Calculated properties

r2SCAN meta-GGA gives MgIn8Sn2 (C2/m, #12) an unscreened plasma frequency of 4.75 eV, a r.m.s. Fermi speed of 8.18 ×10⁵ m/s, a product of resistivity and mean free path of 19.1 ×10⁻¹⁶ Ω m², a ħω_p,min of 3.87 eV, a largest intraband plasma frequency of 5.41 eV and a figure of merit ρλ along the optimal transport axis of 15.3 ×10⁻¹⁶ Ω m².